r2SCAN+U gives the (110) surface plane of MnMoO$_{4}$ (manganese(II) molybdate) (C2/m, no. 12) a valence band maximum below the vacuum level of 5.8 eV.

DFT-r2SCAN gives the (01$\bar{1}$2) surface plane of LaBN$_{2}$ (R$\bar{3}$c, no. 167) a valence band maximum below the vacuum level of 2.7 eV.